DFT results

r2SCAN run on CaMn2Bi2 (space group P21/m), (010) surface, 8.1 Å film (remark: not the ground state; doubtful: it includes the strain energy of another functional's geometry) finished: surface energy σ = 0.7 J m-2
TM run on Hf1 Sb1 Te1 (100) (space group Immm, no. 71), d_slab = 7.7 Å (remark: doubtful: it includes the strain energy of another functional's geometry) finished: surface energy σ = 1.3 J m-2
r2SCAN run on As1 Ge1 P1 Zn1 (010) (space group Cc, no. 9), d_slab = 11.8 Å finished: surface energy σ = 0.8 J m-2
HISS+SOC run on As1 Cs2 F6 Rb1 (110) (space group Fm3̄m, no. 225), d_slab = 13.3 Å (remark: doubtful: it includes the strain energy of another functional's geometry) finished: surface energy σ = 0.0 J m-2
r2SCAN+rVV10 run on theta-aluminum oxide (100), d_slab = 22.9 Å (remark: doubtful: it includes the strain energy of another functional's geometry) finished: surface energy σ = 1.0 J m-2 [experiment: Al2O3 (phase not stated): mean surface energy 0.905 J/m² (polycrystal)]
HSE06 run on ordered Mg₀.₄Zn₀.₆S₀.₈Te₀.₂ (112̄0) (space group R3m, no. 160), d_slab = 5.9 Å finished: surface energy σ = 0.4 J m-2
r2SCAN run on Co2 Sn1 Zr2 (100) (space group P4/mbm, no. 127), d_slab = 14.2 Å finished: surface energy σ = 1.9 J m-2
PBEsol run on Bi1 O5 Rb1 Sr2 (100) (space group Immm, no. 71), d_slab = 6.3 Å finished: surface energy σ = 0.7 J m-2
optB88-vdW run on Ba1 Cl4 Pb1 (101) (space group P4/mmm, no. 123), d_slab = 16.3 Å finished: surface energy σ = 0.3 J m-2
r2SCAN+SOC run on Ga6 Ir4 Y1 (001) (space group I4̄2m, no. 121), d_slab = 4.6 Å (remark: doubtful: it includes the strain energy of another functional's geometry) finished: surface energy σ = 1.8 J m-2
PBEsol run on Co1 Ir2 Pt1 (110) (space group P4mm, no. 99), d_slab = 5.7 Å finished: surface energy σ = 3.0 J m-2
N12-SX run on Ga₂Te₅ (digallium pentatelluride) (space group I4/m, no. 87), (101) slab, d_slab = 20.6 Å (remark: doubtful: it includes the strain energy of another functional's geometry) finished: surface energy σ = 0.2 J m-2
r2SCAN+SOC run on B2 W3 (101) (space group P4/mbm, no. 127), d_slab = 9.7 Å (remark: doubtful: it includes the strain energy of another functional's geometry) finished: surface energy σ = 3.5 J m-2
MACE-MPA-0+D3(BJ) (machine-learned potential) run on RbSnCl₃ (rubidium tin trichloride) (space group P2₁/m, no. 11), (100) slab, d_slab = 22.0 Å finished: surface energy σ = 0.2 J m-2
LDA run on Mo6 Nb1 Ta5 (001) (space group Immm, no. 71), d_slab = 20.3 Å (remark: doubtful: it includes the strain energy of another functional's geometry) finished: surface energy σ = 3.3 J m-2
r2SCAN+SOC run on PtPd5 (space group C2/m), (100) surface, 9.0 Å film (remark: doubtful: it includes the strain energy of another functional's geometry) finished: surface energy σ = 1.6 J m-2
PBEsol run on C2 Hf1 N1 Ti2 (110) (space group I4mm, no. 107), d_slab = 8.8 Å finished: surface energy σ = 1.6 J m-2
PET-OMat-S (machine-learned potential) run on Ni8 Pt1 (100) (space group I4/mmm, no. 139), d_slab = 11.2 Å finished: surface energy σ = 2.3 J m-2
HSE06 run on Be1 Br3 Tl1 (001) (space group C2/m, no. 12), d_slab = 21.7 Å finished: surface energy σ = 0.0 J m-2
r2SCAN+SOC run on Ag4 La5 Sn1 (101) (space group P4/mmm, no. 123), d_slab = 14.6 Å (remark: doubtful: it includes the strain energy of another functional's geometry) finished: surface energy σ = 0.9 J m-2
HSE06 run on low-temperature orthorhombic sodium cyanide (001) (space group Pmmn, no. 59), d_slab = 19.4 Å finished: surface energy σ = 0.4 J m-2
r2SCAN run on Ga3 Pt1 Sr1 (100) (space group I4mm, no. 107), d_slab = 10.9 Å finished: surface energy σ = 1.0 J m-2
r2SCAN run on Nb1 O4 V1 (110) (space group C2/m, no. 12), d_slab = 3.7 Å finished: surface energy σ = 0.8 J m-2
PET-OMAD-S (machine-learned potential) run on Mo1 Pd2 Si3 (010) (space group Pmc2₁, no. 26), d_slab = 18.3 Å finished: surface energy σ = 2.8 J m-2
r2SCAN+SOC run on As1 Na1 Te2 Zr2 (112̄0) (space group R3̄m, no. 166), d_slab = 4.0 Å (remark: doubtful: it includes the strain energy of another functional's geometry) finished: surface energy σ = 0.6 J m-2
r2SCAN run on In3Se2 (space group Fdd2), (100) surface, 12.1 Å film (remark: doubtful: it includes the strain energy of another functional's geometry) finished: surface energy σ = 0.2 J m-2
r2SCAN run on Co2 Cu1 Ti3 (110) (space group P4/mmm, no. 123), d_slab = 4.2 Å (remark: doubtful: it includes the strain energy of another functional's geometry) finished: surface energy σ = 2.0 J m-2
r2SCAN run on Al1 Fe3 V2 (110) (space group P4/mmm, no. 123), d_slab = 8.0 Å (remark: doubtful) finished: surface energy σ = 2.3 J m-2
PBEsol run on Mg2Zr2Zn (space group I4/mmm), (001) surface, 10.3 Å film finished: surface energy σ = 0.8 J m-2
PBEsol run on Ag7 Cu2 (100) (space group P1̄, no. 2), d_slab = 19.2 Å (remark: doubtful: a label or description may not fit the structure that was computed) finished: surface energy σ = 1.3 J m-2
r2SCAN+rVV10 run on Co3 Fe2 Ga1 (101̄0) (space group P3̄m1, no. 164), d_slab = 3.4 Å (remark: doubtful: it includes the strain energy of another functional's geometry) finished: surface energy σ = 2.9 J m-2
r2SCAN run on Cl1 H2 O2 Yb1 (010) (space group P2₁/m, no. 11), d_slab = 7.0 Å finished: surface energy σ = 0.6 J m-2